Calculations on wurtzite MgSe in P63mc with r2SCAN with independent particles and HSE06's gap, at long wavelengths yield a Δn(ω→0) in the IPA of 0.017 and a zero-frequency IPA refractive index n(0) of 2.08. In the lab, MgSe (phase not stated) shows a refractive index of 2.44 (at 589 nm).
With r2SCAN with independent particles and HSE06's gap, at long wavelengths, we obtain for calcite-type AlBO3 a Δn(ω→0) in the IPA of 0.065 and a zero-frequency IPA refractive index n(0) of 1.71.
Calculations on chalcopyrite CuAlS2 with r2SCAN with independent particles and HSE06's gap, at long wavelengths yield a Δn(ω→0) in the IPA of 0.023 and a zero-frequency IPA refractive index n(0) of 2.35. In the lab, it shows a refractive index of 2.4 (chalcopyrite).
With r2SCAN+rVV10 with independent particles and HSE06's gap, at long wavelengths, we obtain for Sb4Se3S3 in P21/m a Δn(ω→0) in the IPA of 0.506 and a zero-frequency IPA refractive index n(0) of 3.54.
With r2SCAN with independent particles and HSE06's gap, at long wavelengths, we obtain for spinel ZnIn2O4 in Fd-3m a Δn(ω→0) in the IPA of 0.000 and a zero-frequency IPA refractive index n(0) of 1.96.
Calculations on Cu3TaTe2Se2 in Cmm2 with r2SCAN+rVV10 with independent particles and HSE06's gap, at long wavelengths yield a Δn(ω→0) in the IPA of 0.120 and a zero-frequency IPA refractive index n(0) of 2.86.
Calculations on Mg2HgCdS4 in I-42m, No. 121 with r2SCAN+rVV10 with independent particles and HSE06's gap, at long wavelengths yield a Δn(ω→0) in the IPA of 0.002 and a zero-frequency IPA refractive index n(0) of 2.23.
Calculations on barite-type BaSeO4 with r2SCAN with independent particles and HSE06's gap, at long wavelengths yield a Δn(ω→0) in the IPA of 0.032 and a zero-frequency IPA refractive index n(0) of 1.73.
Calculations on Cu2MgSiSe3S in Cm, No. 8 with r2SCAN with independent particles and HSE06's gap, at long wavelengths yield a Δn(ω→0) in the IPA of 0.100 and a zero-frequency IPA refractive index n(0) of 2.54.
Calculations on CaCuV2O7 in P2/c, No. 13 with r2SCAN+U with independent particles and r2SCAN+U's gap, at long wavelengths yield a Δn(ω→0) in the IPA of 0.230 and a zero-frequency IPA refractive index n(0) of 2.13.
With r2SCAN with independent particles and G0W0's gap, at long wavelengths, we obtain for Mg3ZnTe4 in P-43m, No. 215 a Δn(ω→0) in the IPA of 0.000 and a zero-frequency IPA refractive index n(0) of 2.26.
Calculations on CaHg(CO3)2 in R-3 with r2SCAN with independent particles and HSE06's gap, at long wavelengths yield a Δn(ω→0) in the IPA of 0.206 and a zero-frequency IPA refractive index n(0) of 1.77.
With r2SCAN with independent particles and HSE06's gap, at long wavelengths, we obtain for brookite (TiO2) a Δn(ω→0) in the IPA of 0.079 and a zero-frequency IPA refractive index n(0) of 2.36. Experimentally, it has a size of the birefringence of 0.1173 (brookite, at 589 nm, 298 K) and a refractive index of 2.637 (brookite, at 589 nm, mean of principal indices).
With r2SCAN+rVV10 with independent particles and HSE06's gap, at long wavelengths, we obtain for Mg2HgCdSe4 in I-42m, No. 121 a Δn(ω→0) in the IPA of 0.007 and a zero-frequency IPA refractive index n(0) of 2.39.
Calculations on DyAsTe in Pnma with an independent-particle absorption spectrum (r2SCAN, shifted to HSE06's gap) (remark: 4f levels left out) yield a Δn(ω→0) in the IPA of 0.690, a spread in the absorption edge across light polarizations of 0.32 eV, a zero-frequency IPA refractive index n(0) of 4.20, an ε_∞ (IPA) of 17.61, a photovoltaic efficiency limit for an absorber thickness of 50 nm of 11.0 % and a calculated optical absorption edge minus bandgap of 0.12 eV.
Calculations on Al2MoO6 in P42/mnm with r2SCAN with independent particles and G0W0's gap, at long wavelengths yield a Δn(ω→0) in the IPA of 0.138 and a zero-frequency IPA refractive index n(0) of 2.27.
Calculations on Cd2GeO4 in R-3, No. 148 with r2SCAN with independent particles and HSE06's gap, at long wavelengths yield a Δn(ω→0) in the IPA of 0.028 and a zero-frequency IPA refractive index n(0) of 1.79.
Calculations on GePN3 in P2_1, No. 4 with r2SCAN with independent particles and HSE06's gap, at long wavelengths yield a Δn(ω→0) in the IPA of 0.097 and a zero-frequency IPA refractive index n(0) of 2.02.
With r2SCAN+U with independent particles and r2SCAN+U's gap, at long wavelengths, we obtain for AgFe2Mo3O12 in P-1 a Δn(ω→0) in the IPA of 0.157 and a zero-frequency IPA refractive index n(0) of 2.29.
With an independent-particle absorption spectrum (r2SCAN, shifted to HSE06's gap), we obtain for RbAs in P2_12_12_1, No. 19 a Δn(ω→0) in the IPA of 0.571, a spread in the absorption edge across light polarizations of 0.47 eV, a zero-frequency IPA refractive index n(0) of 2.59, an ε_∞ (IPA) of 6.69 and a calculated optical absorption edge minus bandgap of 0.02 eV.
Calculations on Mg2HgZnS4 in I-42m, No. 121 with r2SCAN+rVV10 with independent particles and HSE06's gap, at long wavelengths yield a Δn(ω→0) in the IPA of 0.042 and a zero-frequency IPA refractive index n(0) of 2.24.